Within r2SCAN with HSE06 band edges, NiPt on amorphous ZrO2 (remark: a learned potential made the glass; doubtful) is found to have a φBp of 3.084 eV.
Within r2SCAN with HSE06 band edges, a Zr₃Ba electrode on HfO₂ (remark: a learned potential made the glass; doubtful) is found to have a φBp of 4.536 eV.
tetragonal InBi (001) on rhombohedral Ge₄As₂Te₇ (0001) was studied in r2SCAN+rVV10 with HSE06 band edges (remark: this method failed a lab check: a barrier's change between two metals on one substrate), where its φBp equals -0.11 eV.
a crystalline Pt₃W electrode on HfO₂ was studied in r2SCAN with HSE06 band edges (remark: a learned potential made the glass; doubtful), where its φBp equals 3.198 eV.
Within r2SCAN with HSE06 band edges, largely disordered Ti3Ni on amorphous HfO2 with 7 O/nm² between them (remark: a learned potential made the glass; doubtful) is found to have a φBp of 4.381 eV.
a crystalline Ta₃NbC₄ electrode on HfSiO₄, with 7 interfacial O atoms per nm² was studied in r2SCAN with HSE06 band edges (remark: a learned potential made the glass; doubtful), where its φBp equals 4.162 eV.
the GaYO₃/4H-SiC interface was studied in r2SCAN with hybrid band edges (remark: a learned potential made the glass), where its barrier height for holes going from 4H-SiC to GaYO₃ equals 2.525 eV.
Within r2SCAN with HSE06 band edges, a crystalline Hf₃Ti electrode on Al₂O₃, with 2 interfacial O atoms per nm² (remark: a learned potential made the glass; doubtful) is found to have a φBp of 4.772 eV.
crystalline NbZrN2 on amorphous Al2O3 with 4.5 O/nm² between them was studied in r2SCAN with HSE06 band edges (remark: a learned potential made the glass; doubtful), where its φBp equals 3.326 eV.
the 1L BiOCl/Zn (101̄0) interface was studied in r2SCAN+rVV10 with HSE06 band edges (remark: this method failed a lab check: a barrier's change between two contacts, against spectra), where its φBp equals 3.751 eV.
amorphous Al0.7P0.3O1.31N0.33 on GaN was studied in r2SCAN with hybrid band edges (remark: a learned potential made the glass), where its barrier height for holes going from GaN to Al₀.₇P₀.₃O₁.₃₁N₀.₃₃ equals 0.644 eV.
Within r2SCAN with HSE06 band edges, a Ta₃In electrode on SiO₂ (remark: a learned potential made the glass; doubtful) is found to have a φBp of 5.142 eV.
a La₃Y electrode on HfO₂ was studied in r2SCAN with HSE06 band edges (remark: a learned potential made the glass; doubtful), where its φBp equals 4.523 eV.
the Al₀.₇Ti₀.₃O₁.₄₁N₀.₁₆/GaN interface was studied in r2SCAN with hybrid band edges (remark: a learned potential made the glass), where its barrier height for holes going from GaN to Al₀.₇Ti₀.₃O₁.₄₁N₀.₁₆ equals 0.635 eV.
Within r2SCAN with HSE06 band edges, crystalline Re3Ta on amorphous Al2O3 with 4.5 O/nm² between them (remark: a learned potential made the glass; doubtful) is found to have a φBp of 3.634 eV.
Within r2SCAN with HSE06 band edges, a crystalline Au electrode on Al₂O₃ (remark: a learned potential made the glass; doubtful) is found to have a φBp of 3.101 eV.